formula & symmetry & case & theory & remark & specific surface energy [J/m2] \\
\hline
Ni5CuSi3 & P63/mcm & (11-22) surface, no spin & r2SCAN & - & 1.8 \\
orthorhombic MgTa2O6(211) & #60 & - & r2SCAN & - & 1.2 \\
orthorhombic V5AlC2(121) & #71 & - & r2SCAN & - & 2.7 \\
trigonal Ti8In4CN3(10-11) & #164 & - & r2SCAN & - & 1.7 \\
orthorhombic KLiO(100) & #64 & - & r2SCAN & - & 0.2 \\
cubic YMn7O12(321) & #204 & - & r2SCAN & - & 1.3 \\
hexagonal K6BeO4(10-10) & #186 & - & r2SCAN+rVV10 & perhaps lowered by a distortion & 0.4 \\
Al2Ge2O7 & C2/c & (110) surface & r2SCAN+rVV10 & - & 1.4 \\
monoclinic Zr2CoGe2(311) & #12 & - & r2SCAN & perhaps lowered by a distortion & 1.9 \\
orthorhombic Sc2Ni2Si(001) & #71 & nonmagnetic calculation & PBEsol & - & 1.5 \\
orthorhombic Y3Rh3Ga8(011) & #71 & - & r2SCAN & - & 1.4 \\
Ta18WGe11 & C2 & (110) surface & r2SCAN & - & 1.7 \\
trigonal CdSbAs(11-20) & #156 & - & r2SCAN+rVV10 & - & 0.4 \\
Li3YPt2 & C2/m & (10-1) surface & r2SCAN & - & 0.8 \\
monoclinic PbZrO4(100) & #13 & - & r2SCAN & - & 1.4 \\
hexagonal CaGa5(10-10) & #191 & - & r2SCAN+rVV10 & - & 0.6 \\